First-principles data

* ordered ScTiSi₀.₇₅Ge₀.₂₅ in I4mm: MS-PBEl (remark: doubtful: it includes the strain energy of another functional's geometry) mixing enthalpy with respect to P4/nmm ScTiSi and P4/nmm ScTiGe 0.104 meV per atom